First-principles data

At the PET-OMat-S (machine-learned potential) level, NbPd4 (I4/m) (remark: without LO-TO splitting) shows a highest Γ-point phonon frequency of 191 1/cm.
According to LDA, RbLiWO4 (I-4) (-2.4% uniaxial strain along [001]) has a strain energy per atom of 1.292 meV atom⁻¹ and a uniaxial stress σ (positive in tension) of -0.932 GPa.
At the r²SCAN level, Zr3PdPt2Zn3In3 (Imm2) shows a lattice constant a of 4.669 Å, a cell length b of 14.01 Å, a lattice constant c of 6.553 Å, a density ρ of 10.15 g/cm³, a mean NN distance of 2.820 Å and a shortest bond length from Zn to its first coordination sphere of 2.785 Å.
According to TASK, rhombohedral NiSiO₃ (R3̄) (fixed NiGeO₃ cell) has a magnetic moment of 0.40 μB/atom.
At the PBEsol level, hexagonal TiNiGa (P6̄2m) shows a density of electronic states g(E) within roughly 0.2 eV on either side of the Fermi level of 0.636 states/eV per atom.
At the N12 level, trigonal Ga₂NAs (P3m1) (remark: without LO-TO splitting) shows a highest Γ-point phonon frequency of 612 1/cm.
At the r2SCAN+rVV10 level, orthorhombic TiV₂Co₆Sn₃ (Immm) (at a pressure of 16 GPa) shows a density of electronic states g(E) within roughly 0.4 eV on either side of the Fermi level of 0.408 states/eV per atom, a spin polarisation of the electronic states near the Fermi level of 97.72 % and a largest atomic spin magnetic moment of 1.172 Bohr magnetons.
At the MS-PBEl level, tetragonal CaScSb (I4/mmm) shows a density of electronic states g(E) within roughly 0.2 eV on either side of the Fermi level of 1.086 states/eV per atom.
At the r2SCAN+D3(BJ) level, rhombohedral Bi₂ScAlO₆ (R3) (under biaxial strain of +1.5% in the (0001) plane) shows a calculated band gap of 3.44 eV.
At the WC level, BaTiN2 (P4/nmm) shows a min. optical phonon freq. at Γ (imag. as negative) of 82.96 1/cm.
At the MS-B86bl level, trigonal TiSi₅C₆ (P3m1) shows an electron effective mass of 1.32 mₑ.
At the MACE-MPA-0 (machine-learned potential) level, InP2O4Br (P4/mmm) shows a min. optical phonon freq. at Γ (imag. as negative) of -465.5 1/cm.
According to HISS, tetragonal MgAuZn₂ (P4/mmm) has a min. optical phonon freq. at Γ (imag. as negative) of 84.93 1/cm.
According to r²SCAN, orthorhombic NiS₂ (Pnnm) has a min. optical phonon freq. at Γ (imag. as negative) of 115.4 1/cm.
According to AM05, SnGe2Si7 (R3m) (remark: doubtful: it includes the strain energy of another functional's geometry) has a heat of formation of 0.07 eV per atom.
At the r²SCAN level, Li2MgZnN2 (R3m) shows a heat of formation of -0.64 eV per atom.
At the vdW-DF-cx level, tetragonal SrSnP (P4/nmm) shows a density of electronic states g(E) within roughly 0.2 eV on either side of the Fermi level of 0.262 states/eV per atom.
At the LDA (VWN) level, Mo3PtS7Te (P3m1) shows a calculated band gap of 0.00 eV.
According to PBEsol, inverse Heusler Mn₂RuSn (F4̄3m) (remark: doubtful: the cells may be in different spin or electronic states, so their differences needn't come from the stated change) has a heat of formation of 0.15 eV per atom.
According to PBEsol, B19 VPt has an elastic-constant Debye temperature T_D of 413.1 K.
According to PET-OMAD-S (machine-learned potential), trigonal Hf₃TiBi₂P₂ (P3m1) has a heat of formation of -0.87 eV per atom.
According to PBEsol, monoclinic TaVMo₂ (C2/m) has an incompressibility of 241 GPa.
At the Stillinger-Weber (force field) level, tetragonal Zn₃S₂Te (I4̄m2) shows a min. optical phonon freq. at Γ (imag. as negative) of 90.07 1/cm.
At the SCAN level, SrAg2Se2 (P-3m1) shows an electron effective mass of 0.13 mₑ.
At the HISS level, TaIrTiAl (F-43m) (remark: not the ground state; without LO-TO splitting) shows a highest Γ-point phonon frequency of 331 1/cm.
At the r²SCAN level, Sn2GeSi (P-4m2) (at 4 GPa) shows a calculated band gap of 0.42 eV.
At the r2SCAN+rVV10 level, hexagonal YZn₃Sb₃ (P6₃/mmc) shows a heat of formation of -0.39 eV per atom.
According to rMS-RPBEl, trigonal In₃Al₃P₂As₄ (P3m1) has an orientationally averaged effective hole mass (harmonic average) of 0.175 mₑ.
At the PBEsol level, trigonal K₆OPo₂ (P3̄m1) shows an orientationally averaged effective hole mass (harmonic average) of 0.720 mₑ, an isotropic shear modulus μ (Hill approximation) of 10.13 GPa, a polycrystalline Young's modulus (Hill) of 25.17 GPa, an elastic stiffness c11 of 31.44 GPa and an elastic stiffness c12 of 8.35 GPa.
According to PBEsol, tetragonal K₂Mg₂SbP (P4mm) (superlattice with 1/1 periodicity) (remark: doubtful) has an orientationally averaged effective hole mass (harmonic average) of 0.555 mₑ.
According to PBEsol, cubic Cr₃Ga (Fm3̄m) (remark: without LO-TO splitting) has a highest Γ-point phonon frequency of 281 1/cm.
According to r2SCAN+SOC, hexagonal LuTaN₂ (P6₃/mmc) has a heat of formation of -1.72 eV per atom.